First-principles data

- alpha-quartz SiO2 (P3221), C on O's site next to Sn on Si's site, charge +1, spin 1/2, about C1 symmetry, nucleus: O with 2 Si at 1.62 Å, 3.04 Å from the atom with the most spin: DD-PBE0 on HSE06 geometries (remark: this charge is never the stable one) isotropic ¹⁷O hyperfine constant A_iso -8.60 MHz, ¹⁷O anisotropic hfi parameter (A∥ − a)/2 -1.03 MHz, CQ(¹⁷O) -6.26 MHz, Voronoi spin population of the atom 0.005 electrons